formula; case; functional; remark; adsorption energy (negative if bound) [eV]
Hf(MeCp)2Me(OMe) adsorbed on hydroxylated anatase TiO2(001), with 4.7 terminal OH per nm²; adsorbed without dissociation, 0.39/nm²; rev-vdW-DF2//r2SCAN+rVV10; "not checked against measurements; the real surface's reconstruction is left out"; -1.06